According to r²SCAN+rVV10 with HSE06 band edges, P63mc BeO(11-20) on P42/mnm SnO2(100) has a valence band offset of the film with respect to the substrate of 0.35 eV and a conduction band offset of the film with respect to the substrate of 7.09 eV.

According to r²SCAN+rVV10 with HSE06 band edges, F-43m CdTe(110) on I-42d CuGaSe2(110) has a valence band offset of the film with respect to the substrate of -0.24 eV and a conduction band offset of the film with respect to the substrate of -0.31 eV.

At the r²SCAN+rVV10 with HSE06 band edges level, a film of Na4OI2 (001) on MgCN2 (01-12) shows a valence band offset of the film with respect to the substrate of 1.08 eV and a conduction band offset of the film with respect to the substrate of -0.22 eV.

At the r²SCAN+rVV10 with HSE06 band edges level, P31c Si3N4(10-10) on P213 FeSi(110) shows a valence band offset of the film with respect to the substrate of -1.40 eV and a conduction band offset of the film with respect to the substrate of 3.29 eV.

At the r²SCAN+rVV10 with HSE06 band edges level, a film of PbS (111) on hexagonal CdS (0001)A shows a valence band offset of the film with respect to the substrate of 1.63 eV.

According to r²SCAN+rVV10 with HSE06 band edges, a film of tetragonal BaTiO3 (110) on BiFeO3 (11-20) has a valence band offset of the film with respect to the substrate of -0.51 eV and a conduction band offset of the film with respect to the substrate of -0.61 eV.

At the r²SCAN+rVV10 with HSE06 band edges level, a film of SnO2 (100) on Cs2PtC2 (10-10) shows a valence band offset of the film with respect to the substrate of -3.61 eV and a conduction band offset of the film with respect to the substrate of -2.27 eV.

At the r²SCAN+rVV10 with HSE06 band edges level, a film of LaYO3 (100) on cubic CdS (110) shows a valence band offset of the film with respect to the substrate of -0.66 eV and a conduction band offset of the film with respect to the substrate of 3.59 eV.

At the r²SCAN+rVV10 with dielectric-dependent hybrid r²SCAN band edges level, a film of CuInS2 (110) on ZnSiAs2 (110) (remark: not checked against measurements) shows a valence band offset of the film with respect to the substrate of -0.35 eV and a conduction band offset of the film with respect to the substrate of -0.97 eV.

According to r²SCAN+rVV10 with HSE06 band edges, I-42d ZnGeAs2(101) on I-42d CdSiAs2(101), fit 2 (remark: not checked against measurements) has a valence band offset of the film with respect to the substrate of 0.30 eV and a conduction band offset of the film with respect to the substrate of -0.13 eV.

At the r²SCAN+rVV10 with HSE06 band edges level, a film of AgTaF6 (001) on triclinic HfZrO4 (001) [baddeleyite (001)] shows a valence band offset of the film with respect to the substrate of -0.07 eV and a conduction band offset of the film with respect to the substrate of -0.24 eV.

According to r²SCAN+rVV10 with HSE06 band edges, a film of Mg2Si (111) on Sb2Se3 (100) has a valence band offset of the film with respect to the substrate of 0.92 eV and a conduction band offset of the film with respect to the substrate of 0.12 eV.

According to r²SCAN+rVV10 with HSE06 band edges, a film of SnSe2 (0001) on IrF3 (0001) has a valence band offset of the film with respect to the substrate of -0.11 eV and a conduction band offset of the film with respect to the substrate of -2.07 eV.

At the r²SCAN+rVV10 with HSE06 band edges level, a film of MnTiO3 (0001) on Li3P (0001) shows a valence band offset of the film with respect to the substrate of -1.41 eV and a conduction band offset of the film with respect to the substrate of 0.66 eV.

According to r²SCAN+rVV10 with HSE06 band edges, Pm-3m SrZrO3(100) on Fd-3m ZnGa2O4(100) has a valence band offset of the film with respect to the substrate of 1.64 eV and a conduction band offset of the film with respect to the substrate of 2.07 eV.

According to r²SCAN+rVV10 with HSE06 band edges, a film of CuInS2 (101) on rhombohedral MoS2 (0001) has a valence band offset of the film with respect to the substrate of 0.05 eV and a conduction band offset of the film with respect to the substrate of -0.17 eV.